Computed values

cubic Y2O3 in Ia-3, F on O's site next to a vacancy of O
functional: PBE0
triple donor level (2+/3+) above E_v: 3.17 eV
double donor level (+/2+) above E_v: 4.25 eV
donor level (0/+) above E_v: 5.40 eV

Y3Cu4Si4 in Immm, (001) surface, ending in YSi2 over Y
functional: r2SCAN
work function Φ: 4.20 eV

ZnNiP4O12 in C2/c, (1 0 0)-oriented surface, O termination above PO, from the bulk band edges
functional: r2SCAN+U
ionization potential (IP): 9.06 eV

strontium bismuth vanadium oxide Sr2BiV3O11 in P-1, (0 0 1)-oriented surface, O termination above O and SrBiO, from the bulk band edges
functional: r2SCAN
conduction band minimum below the vacuum level: 3.42 eV

rubidium sulfide Rb2S2 in P-62m, phosphorus substituting for sulfur (P_S), 4h position, fractional coordinates 1/3, 2/3, 0.18, in the growth environment where the defect forms most easily
functional: r2SCAN+rVV10 with HSE06 band edges
midgap formation energy: 2.80 eV

lithium scandium iodide LiSc2I6 in P-1
functional: r2SCAN+rVV10
average volume per atom: 34.4 A^3/atom

Ca4BiSbO in I4mm, (1 0 1)-oriented surface, Ca termination above Sb and, on the other side, CaO termination above Ca
functional: r2SCAN+rVV10
avg. surface energy γ_s: 0.91 J m⁻²
average isotropic surface stress (positive = tensile): 0.0 N/m

Mg2SiO4 in P-3m1, lithium substituting for magnesium (Li_Mg), crystallographic site 3f, (x, y, z) = (0.5, 0, 0.5)
functional: r2SCAN with HSE06 band edges
remark: further charges may be stable
zero-phonon line for electron capture in charge state 0: 4.79 eV
Franck-Condon shift d_FC for capture of an electron by a center of charge 0: 1.38 eV
average phonon energy ⟨ħω⟩ for electron trapping at a defect of charge 0: 78 meV
lower-bound estimate of the Huang–Rhys parameter S for electron trapping in charge state 0: 17.7
classical barrier for nonradiative electron capture in the 0 charge state: 2.10 eV
luminescence peak if a centre of charge 0 captures an electron radiatively: 3.41 eV

D024 TiPd3 in P63/mmc
functional: r2SCAN
Pd–Pd nearest-neighbor distance: 2.75 Å
Ti–Pd nearest-neighbor distance: 2.75 Å

Cu2CdGeTe0.4Se3.6 in I-42m, randomly substituted solid solution
functional: HSE06
gap from the valence-band maximum to the conduction-band edge at zone-boundary k = (0.5, 0.5, 0): 1.23 eV

monoclinic HfO2, sulfur substituting for oxygen (S_O)
functional: HSE06
remark: the host may rearrange around S_O(+6); S_O(+6) may not be converged
total magnetization for charge state q = +6: 0 μ_B

Na3Ag3W2O6F6 in R-3, Ni on W's site
functional: HSE06
donor level (0/+) above E_v: 0.44 eV
donor ionization energy (0/+): 3.58 eV
acceptor ionization energy (-/0): 1.24 eV
acceptor level (-/0) below E_c: 2.78 eV
double acceptor level (2-/-) above E_v: 2.04 eV
double acceptor level (2-/-) below E_c: 1.98 eV

lanthanum yttrium telluride LaYTe3 in Cmcm, yttrium self-interstitial (Y_i)
functional: HSE06
remark: further charges may be stable
triple donor level (2+/3+) above E_v: 0.37 eV
triple donor level (2+/3+) below E_c: 0.20 eV
double donor level (+/2+) above E_v: 0.48 eV
double donor level (+/2+) below E_c: 0.09 eV
donor level (0/+) above E_v: 0.55 eV
donor ionization energy (0/+): 0.02 eV

Co0.5Ga0.5Pt3 in Pm-3m, randomly substituted solid solution
functional: r2SCAN
average volume per atom: 14.7 A^3/atom

β-Ga2O3 in C2/m, carbon–hafnium defect pair (C_O–Hf_Ga)
functional: HSE06
remark: C_O–Hf_Ga(+5) may not be converged; the host may rearrange around C_O–Hf_Ga(+5)
metastable transition level (4+/5+) above E_v: 1.87 eV
metastable transition level (4+/5+) below E_c: 2.31 eV

sodium tin sulfide NaSnS2 in R-3m
functional: r2SCAN
ΔE_f: -0.81 eV per atom

lanthanum zinc tin oxide La2ZnSnO6 in R-3, (0001)-oriented surface, half a plane of Zn termination above LaO3, from the bulk band edges
functional: r2SCAN
ionization potential (IP): 5.11 eV

C16H17N3O4 in P-1, self-trapped electron
functional: r2SCAN+rVV10
trapping energy: 0.18 eV
energy level below the conduction band minimum: 0.50 eV
lattice distortion energy: 0.32 eV

titanium cobalt silicide TiCoSi in Pnma, (1 0 1)-oriented surface, Si termination above Ti
functional: r2SCAN
sphere-integrated magnetisation of the outermost cobalt atoms: 0.42 μ_B

Ca2(Se2O5)(SeO3) in P-1, La on Ca's site, site 2i at 0.26 0.54 0.65, in the growth that favours it most
functional: r2SCAN with HSE06 band edges
formation energy at the VBM for charge state +1: -1.77 eV
formation energy at the VBM for charge state 0: 1.53 eV
formation energy at the VBM for charge state -1: 4.50 eV

gallium aluminum oxide GaAl3O6 in P-1, oxygen vacancy (V_O), Wyck. 2i, x/a = 0.12, y/b = 0.83, z/c = 0.67
functional: DD-RSH-CAM
remark: further charges may be stable
transition level (0/2+) above E_v: 4.39 eV
transition level (0/2+) below E_c: 3.41 eV

AgCuCdSiSe4 in I-4, indium substituting for cadmium (In_Cd)
functional: r2SCAN with HSE06 band edges
donor level (0/+) above E_v: 1.26 eV
donor ionization energy (0/+): 0.11 eV

InTaOBr2Cl2 in C2
functional: r2SCAN+rVV10
average volume per atom: 25.1 A^3/atom

C15 ScCo2, (1 1 0)-oriented surface, half a plane of Co termination above ScCo
functional: r2SCAN
avg. surface energy γ_s: 2.17 J m⁻²
average isotropic surface stress (positive = tensile): 0.9 N/m

antimonselite (Sb2Se3), tin substituting for antimony (Sn_Sb), multiplicity 4, Wyckoff letter c, fractional position 0.03, 0.25, 0.24
functional: r2SCAN+rVV10 with HSE06 band edges
remark: further charges may be stable; The perfect crystal gains by a distortion that a defect or a carrier set off in another calculation, so it is probably unstable at 0 K, and these numbers are for the undistorted form
zero-phonon line for electron capture in charge state 0: 0.56 eV
Franck-Condon shift d_FC for capture of an electron by a center of charge 0: 0.31 eV
average phonon energy ⟨ħω⟩ for electron trapping at a defect of charge 0: 17 meV
lower-bound estimate of the Huang–Rhys parameter S for electron trapping in charge state 0: 18.1
classical barrier for nonradiative electron capture in the 0 charge state: 0.05 eV

intermetallic CaZnSn in P63/mmc, (10-10)-oriented surface, half a plane of Ca termination above ZnSn
functional: r2SCAN
work function Φ: 2.45 eV

Cs2PuAs2O6 in C2/m
functional: r2SCAN+rVV10
monolayer ionization potential: 4.41 eV
electron affinity of the monolayer: 3.22 eV
net magnetisation M of the isolated layer: 4 μB per formula unit
monolayer thickness excluding van der Waals radii: 3.93 Å
basal spacing of the crystal: 7.11 Å
shortest interlayer contact: 3.70 Å

intermetallic SrNiIn4 in Cmcm, (1 1 2)-oriented surface, In termination above Ni
functional: r2SCAN
work function Φ: 3.73 eV

lanthanum phosphide LaP7 in P21/c, (0 1 0)-oriented surface, P termination above P, P and La, from the bulk band edges
functional: r2SCAN
ionization potential (IP): 4.98 eV

MnP-type WP in Pnma, (100) surface, ending in P over W
functional: r2SCAN
directionally averaged tensile surface stress: 0.9 N/m

4H-SiC, nitrogen–scandium defect pair (N_C–Sc_Si)
functional: HSE06
complex binding energy for Fermi energy at the valence band edge (energy released on pairing): 0.99 eV
complex binding energy for Fermi energy at mid-gap (energy released on pairing): 1.46 eV
complex binding energy for Fermi energy at the conduction band edge (energy released on pairing): 1.46 eV
complex binding energy for neutral pair from neutral constituents (energy released on pairing): 4.13 eV

barium niobium rhodium arsenide BaNbRhAs2 in I-4m2, (1 0 1)-oriented surface, Nb termination above As and, on the other side, Ba termination above Rh
functional: r2SCAN
avg. surface energy γ_s: 1.24 J m⁻²
average isotropic surface stress (positive = tensile): 0.3 N/m